Calculated properties

evGW0@r2SCAN gives InAl5P5Sb in No. 8 a theoretical min. direct gap of 1.723 eV.

PBEsol gives Al2SSe2 in No. 9 (lattice fixed to that of Ga2SSe2) a VRH shear modulus G of 22.19 GPa, a Hill-averaged Young's modulus of 54.28 GPa, a polycrystalline Poisson's ratio ν (Hill average) of 0.223, a longitudinal wave velocity of the polycrystalline aggregate of 4.255 km s⁻¹ and a transverse acoustic velocity v_T in polycrystalline form of 2.539 km s⁻¹.

MACE-MPA-0 (machine-learned potential) gives Sr2Ga2Bi in No. 65 (+2% (001) biaxial strain) an E(ε) − E(0) of 4.240 meV/atom and a half-trace of the in-plane stress tensor (compression negative) of 1.049 GPa.

OFR2 gives Hf5W2 in No. 166 (remark: doubtful: the cells may differ in a second way, such as a distortion that only some of them made, so their differences needn't come from the stated change) an electronic density of states near the Fermi level (within about 0.2 eV) of 1.436 states/eV per atom.